First-principles data

1. YMn4Pt2Ge2 (space group I4/mmm): r2SCAN+rVV10 crystallographic density Dx 9.41 g cm⁻³, decomposition energy ΔEd (compound minus competing phases) 42 meV per atom, E_coh 4.91 eV atom⁻¹, density of states at the Fermi energy 0.50 per eV per atom
2. CsSe2Y (space group P63/mmc, hexagonal): r²SCAN ΔHf -2.03 eV atom⁻¹
3. AsCl2Hg2 (space group C2/m, monoclinic): r2SCAN+rVV10 ΔHf -0.60 eV atom⁻¹
4. Be2C6N6Os (space group P-31m, trigonal): r²SCAN magnetic moment per atom 0.00 Bohr magnetons per atom
5. MnF2 (space group Fm-3m): r²SCAN magnetic moment per atom 0.00 Bohr magnetons per atom
6. B6MoReTi (space group R3m, rhombohedral), no spin: r²SCAN G-modulus 235 GPa, E 562 GPa
7. Co2O4V (space group I41/amd, tetragonal): r2SCAN+rVV10 crystallographic density Dx 5.48 g cm⁻³, decomposition energy ΔEd (compound minus competing phases) 58 meV per atom, E_coh 5.56 eV atom⁻¹
8. H6Sr2Zn (space group Fm-3m, cubic): r²SCAN mean atomic volume 11.8 Å3/atom
9. O6Sr3W (space group Cc, monoclinic): r²SCAN calculated VBM–CBM gap 3.53 eV
10. BrF7Si2 (space group Cm, monoclinic): rev-vdW-DF2 crystallographic density Dx 2.30 g cm⁻³, decomposition energy ΔEd (compound minus competing phases) 16 meV per atom
11. IMoO7Sc (space group P-1, triclinic): HSE calculated direct gap Eg^dir 4.95 eV
12. As2BaNiRu (space group I-4m2, tetragonal): r²SCAN mean atomic volume 20.7 Å3/atom
13. BaMo2As2 (space group I4/mmm): r²SCAN ΔHf -0.62 eV atom⁻¹
14. hexagonal GeMnNi: r²SCAN calculated VBM–CBM gap 0.00 eV
15. Cu2F10Zr (space group P-6m2, hexagonal): r²SCAN mean atomic volume 13.5 Å3/atom
16. BiCuI4 (space group Imma, orthorhombic): HSE06+D3 ΔHf -0.35 eV atom⁻¹